Calculated properties

* ZnGa3ON3 (space group P1): DFT-HSE06 calculated E_g^dir 2.61 eV, calculated band gap in the presence of spin-orbit coupling 2.61 eV
* CuPd2Fe (space group I4/mmm, No. 139): DFT-r2SCAN (remark: metallic, and in good metals electrons carry most of the heat) Pugh's ductility index (B/G) 2.64, longitudinal acoustic velocity 5.16 km/s, shear sound velocity 2.59 km/s, Debye sound velocity v_D 2.90 km/s, Θ_D 363 K, minimal lattice thermal conductivity (k_min) 1.0 W/m-K